Within r2SCAN+U+rVV10, KCdVBr6 [C2/c] is found to have an average electron effective mass of 15.00 m₀.
Cs<sub>2</sub>MnZrS<sub>4</sub> [No. 70] was studied in r2SCAN+rVV10, where its average electron effective mass equals 2.80 m₀.
Within r2SCAN+rVV10, C<sub>15</sub>H<sub>19</sub>AgBrN<sub>3</sub>O [No. 2] is found to have an average electron effective mass of 6.60 m₀.
LiScW<sub>2</sub>O<sub>8</sub> [No. 15] was studied in r²SCAN, where its average electron effective mass equals 3.20 m₀.